Calculated properties

## Cs2K2Co2O5 (space group P21/c)
PBE+U results
volume: 21.2 Å³/atom

## CuFeS2O8 (space group C2/m)
GGA-PBE results
remark: doubtful: it includes the strain energy of another functional's geometry
formation energy: -1.10 eV/atom